1. amorphous InGaZnO₄ with a low mass density of 4.75 g cm⁻³, Ga atom (bonded to 4 O; 3.81 Å from the defect) at an O vacancy (charge 0; the missing O was bonded to 1 In and 1 Ga; nearest metals In at 1.6 Å, Ga at 1.6 Å, In at 3.2 Å, Zn at 3.6 Å and Ga at 3.8 Å): HSE06 on r2SCAN geometries (remark: such values missed their lab check; a learned potential made the glass) quadrupole coupling C_Q of ⁷¹Ga 20.7 MHz